CrB-type ZrSi, Tc at infinite dilution by r2SCAN => Si-site substitutional solution enthalpy of Tc 0.99 eV, solution energy of Tc on the Si site at saturation 1.87 eV, change in supercell volume on replacing one silicon atom with technetium 7.4 Å^3, binding energy between a vacancy and substitutional technetium on the silicon site 0.39 eV